Computed values

Compound & Space group & Case & Functional & Nearest-neighbor Mn-Se distance (charge state +2) [Å] & Nearest-neighbor Mn-Se distance (charge state -1) [Å] \\
\hline
arsenic triselenide & C2/m, no. 12 & interstitial Mn atom & hybrid DFT (HSE06) & 2.66 & 2.47 \\